First-principles data

Compound  Space group  Functional  Position of the reflectivity dip [nm]  R at the reflectance dip [%]
GaAg₂BaGe  No. 129  DFT (r2SCAN)  440  31
Rh₇Ge  No. 225  DFT (r2SCAN)  400  59
La₂B₃Br  No. 187  DFT (r2SCAN)  510  35
AgPt₄La₂As₃  No. 115  DFT (r2SCAN)  480  44
ZnAu₆Cu₅  No. 71  DFT (r2SCAN)  400  44
Mg3GeN  Pm-3m  DFT (r2SCAN)  520  10
CuRh₉Nb₂  No. 123  DFT (r2SCAN)  580  65
Ga₃PdBa₂  No. 69  DFT (r2SCAN)  410  33